Simulation summary

- Ba8AgZn7(CO3)8F16 (No. 174): r2SCAN formation energy -2.5 eV per atom
- Ti7Nb8FeC16 (No. 2): r2SCAN magnetic moment 0.0 μB per atom
- Co2FeGa (Fm-3m): r²SCAN, from the Fermi surface mean plasma frequency 5.96 eV
- Sr16Ge15SiO48 (No. 225), (100) slab: r2SCAN (remark: may be polar) surface energy 1.3 J/m²
- Ba4PtSn11O16 (No. 6), (101) slab: r2SCAN surface energy 0.4 J/m²
- argyrodite-type Ag7TaS6 (No. 7): r2SCAN magnetic moment 0.0 μB per atom
- orthorhombic MnCoSi: r2SCAN lowest plasma frequency of any direction 2.77 eV, highest plasma frequency of any direction 3.11 eV, plasma frequency along a 3.11 eV, plasma frequency along b 2.77 eV, plasma frequency along c 3.05 eV, root-mean-square Fermi velocity 4.35 10⁵ m/s
- Cu3SbSe4 (No. 215): r2SCAN magnetic moment 0.0 μB per atom
- Heusler MgNi2Sb, (110) slab, no spin: r2SCAN surface energy 0.8 J/m²
- Zr2AlSi (Amm2), (001) surface: learned potential, on a structure that it relaxed and DFT didn't adsorption energy of CO by a learned potential, on a structure that it relaxed and DFT didn't -1.64 eV
- KNaS2O7 (P-1): DD-r²SCANH theoretical band gap 10.6 eV
- CoNi7Si8 (P-1), (110) surface, no spin: PBEsol surface energy 2.2 J/m²